Computed values

crystal  space group  system  theory  remark  result
Co4Ti5W  #123  -  HSE06  -  density of states within about 0.2 eV of the Fermi energy 0.659 states/eV per atom
AgF2  -  (010) thin film, about 11 Å thick, with iodine in place of the outermost fluorine  PBEsol  -  density of states within about 0.2 eV of the Fermi energy 0.632 states/eV per atom
Au2BaInZn  #119  (100) slab, 4.5-Å-thick slab  PBEsol  -  density of states within about 0.2 eV of the Fermi energy 0.606 states/eV per atom
Y3GaSe2  Immm  (010) surface, 5.7 Å film  HSE06  -  density of states within about 0.2 eV of the Fermi energy 0.268 states/eV per atom
Cu8In  #139  (100) slab, 3.9-Å-thick slab  PBEsol  -  density of states within about 0.2 eV of the Fermi energy 0.358 states/eV per atom
BaGeNi  #129  -  r2SCAN  -  density of states within about 0.2 eV of the Fermi energy 0.685 states/eV per atom
Ag5Au6In  -  (001) thin film, thickness ≈ 12 Å, indexed as {110} in the underlying tetragonal cell, Pd substituted for the outermost Au  r2SCAN  -  density of states within about 0.2 eV of the Fermi energy 0.292 states/eV per atom
NiRh5  -  (110) thin film, thickness ≈ 8 Å, indexed as {100} in the underlying cubic cell, Co substituted for the outermost Ni  r2SCAN  -  density of states within about 0.2 eV of the Fermi energy 1.321 states/eV per atom; spin polarisation in the vicinity of the Fermi level -7.75 %; largest atomic spin magnetic moment 2.264 μ_B
Al3Ti2  #83  (110) slab, 8.9-Å-thick slab  r2SCAN  -  density of states within about 0.2 eV of the Fermi energy 0.891 states/eV per atom
C3Hf2V  #139  (001) slab, 13.3-Å-thick slab  r2SCAN  -  density of states within about 0.2 eV of the Fermi energy 0.291 states/eV per atom
Co2SnZr2  #65  (100) slab, 3.9-Å-thick slab  v2-sregTM  -  density of states within about 0.2 eV of the Fermi energy 0.945 states/eV per atom
Ru4AuAl5  P4/mmm  (110) surface, 8.6 Å film  MS-B86bl  -  density of states within about 0.2 eV of the Fermi energy 0.611 states/eV per atom
MgSc2Se  R-3m  (11-20) surface, 5.4 Å film  PBEsol  -  density of states within about 0.2 eV of the Fermi energy 1.082 states/eV per atom
Ba3Cu2Si4  #12  (110) slab, 7.7-Å-thick slab  r2SCAN+SOC  -  density of states within about 0.2 eV of the Fermi energy 0.532 states/eV per atom
Sn3AsTe2  I4/mmm  (110) surface, 12.1 Å film  LDA (VWN)  doubtful  density of states within about 0.2 eV of the Fermi energy 0.470 states/eV per atom
Ir2Sn3  #15  -  BLYP  -  density of states within about 0.2 eV of the Fermi energy 0.389 states/eV per atom
GeIrLa2  -  (100) thin film, film thickness ~11 Å, plane indexed on the ordered lattice, Y replacing the outermost La atoms  HSE06  -  density of states within about 0.2 eV of the Fermi energy 0.762 states/eV per atom
AlCuGa  #129  (100) slab, 10.2-Å-thick slab  BEEF-vdW  doubtful  density of states within about 0.2 eV of the Fermi energy 0.286 states/eV per atom
BaSn3  -  (0001) thin film, about 8 Å thick, with germanium in place of the outermost tin  PBEsol  doubtful  density of states within about 0.2 eV of the Fermi energy 0.814 states/eV per atom
LaY4  R-3m  (10-11) surface, 9.2 Å film  r2SCAN  -  density of states within about 0.2 eV of the Fermi energy 1.888 states/eV per atom
BaMnPF  P4/nmm  (100) surface, 7.9 Å film  HSE06  -  density of states within about 0.2 eV of the Fermi energy 0.212 states/eV per atom; spin polarisation in the vicinity of the Fermi level 21.58 %; largest atomic spin magnetic moment 4.133 μ_B
YNiCuSi2  I-4m2  (100) surface, 11.8 Å film  PBEsol  -  density of states within about 0.2 eV of the Fermi energy 0.532 states/eV per atom
AuFe2Zr3  -  (101) thin film, film thickness ~9 Å, plane indexed on the ordered lattice, Mn replacing the outermost Fe atoms  r2SCAN  -  density of states within about 0.2 eV of the Fermi energy 0.810 states/eV per atom; spin polarisation in the vicinity of the Fermi level 14.62 %; largest atomic spin magnetic moment 4.225 μ_B
Y8C4Bi  C2/m  (110) surface, 10.4 Å film  r2SCAN  -  density of states within about 0.2 eV of the Fermi energy 0.719 states/eV per atom
ScNbC2  P63/mmc  (11-20) surface, 4.8 Å film  BLYP  -  density of states within about 0.2 eV of the Fermi energy 0.530 states/eV per atom
C6NbSc3Ta2  #12  (010) slab, 9.5-Å-thick slab  HSE06  -  density of states within about 0.2 eV of the Fermi energy 0.093 states/eV per atom
AlLa3Zn2  -  (110) thin film, approximately 13 Å thick  HSE06  -  density of states within about 0.2 eV of the Fermi energy 0.576 states/eV per atom
Rh2Ta  #62  (001) slab, 12.3-Å-thick slab  HSE06  -  density of states within about 0.2 eV of the Fermi energy 0.413 states/eV per atom
ZrCuAl  P-62m  (10-10) surface, 11.3 Å film  HSE06  -  density of states within about 0.2 eV of the Fermi energy 0.622 states/eV per atom
WMo2CrN4  P-6m2  (11-20) surface, 7.0 Å film  BEEF-vdW  -  density of states within about 0.2 eV of the Fermi energy 0.541 states/eV per atom
FeNi2Rh  #139  -  r2SCAN  -  density of states within about 0.2 eV of the Fermi energy 0.434 states/eV per atom; mean Fermi velocity ⟨v_F⟩ 4.479 10⁵ m/s; spin polarisation in the vicinity of the Fermi level -25.61 %; shear modulus (VRH average) 97.06 GPa; Young's modulus (Voigt–Reuss–Hill average) 253.7 GPa; elastic modulus C11 287.3 GPa
HfInNb  #107  -  r2SCAN+D3(BJ)  -  density of states within about 0.2 eV of the Fermi energy 0.992 states/eV per atom; mean Fermi velocity ⟨v_F⟩ 2.453 10⁵ m/s